r²SCAN with HSE06 band edges predicts that silicon(001) covered by dinickel silicide, with interfacial W (remark: this method failed its lab check) has an electron Schottky barrier of 0.55 eV and a hole Schottky barrier of 0.56 eV. r²SCAN+rVV10 with HSE06 band edges predicts that Fe(110) on Ti-ended CaTiO3(010) (orthorhombic perovskite structure) has an electron Schottky barrier of 0.52 eV. r²SCAN+rVV10 with HSE06 band edges gives Pbam Ru5Si3(110) on P-4m2 InGaSb2(100) [zincblende (110)] (remark: this method failed a lab check: a barrier's change between two metals on one substrate) an electron Schottky barrier of 0.19 eV and a hole Schottky barrier of -0.08 eV. r²SCAN with HSE06 band edges predicts that AlGaN2(000-1) covered by rhenium monosilicide (remark: this method failed its lab check) has an electron Schottky barrier of 0.32 eV and a hole Schottky barrier of 3.86 eV. r²SCAN with HSE06 band edges gives gallium nitride (0001) covered by NbSn2 (remark: this method failed its lab check) an electron Schottky barrier of 1.41 eV and a hole Schottky barrier of 1.74 eV. r²SCAN+rVV10 with HSE06 band edges gives the ceria(111)–nickel(111) interface an electron Schottky barrier of 0.81 eV. r²SCAN with HSE06 band edges gives 4H-SiC(0001) covered by VIr3 (remark: this method failed its lab check) an electron Schottky barrier of 1.54 eV and a hole Schottky barrier of 1.59 eV. r²SCAN+rVV10 with HSE06 band edges gives Cmcm YSi(111) on F-43m SiGe(110) (remark: this method failed a lab check: a barrier's change between two metals on one substrate) an electron Schottky barrier of 0.90 eV and a hole Schottky barrier of 0.11 eV. r²SCAN with HSE06 band edges predicts that AlGaN2(10-10) covered by ZrNi2Si2 (remark: this method failed its lab check) has an electron Schottky barrier of 1.33 eV and a hole Schottky barrier of 2.85 eV. r²SCAN with HSE06 band edges gives Mo3Ga on Si(110) (remark: this method failed its lab check) an electron Schottky barrier of 0.42 eV and a hole Schottky barrier of 0.70 eV. r²SCAN+rVV10 with HSE06 band edges gives monolayer arsenene on CoSi2(111) (remark: this method failed a lab check: a barrier's change between two contacts, against spectra) an electron Schottky barrier of 0.823 eV and a hole Schottky barrier of 1.282 eV. r²SCAN with HSE06 band edges predicts that zinc telluride (110) covered by TaPt3 (remark: this method failed its lab check) has an electron Schottky barrier of 1.07 eV and a hole Schottky barrier of 0.89 eV. r²SCAN with HSE06 band edges predicts that VRh on diamond(001) (remark: this method failed its lab check) has an electron Schottky barrier of 3.94 eV and a hole Schottky barrier of 1.35 eV. r²SCAN+rVV10 with HSE06 band edges gives P63/mmc Ta2GaC(0001) on R-3m CuInO2(11-20) (remark: this method failed a lab check: a barrier's change between two metals on one substrate) an electron Schottky barrier of 0.46 eV and a hole Schottky barrier of 1.22 eV. r²SCAN with HSE06 band edges predicts that SiGe(001) covered by trinickel silicide has an electron Schottky barrier of 0.74 eV and a hole Schottky barrier of 0.29 eV. r²SCAN+rVV10 with HSE06 band edges gives the yttrium oxyfluoride (0001)–nickel(001) interface an electron Schottky barrier of 2.94 eV.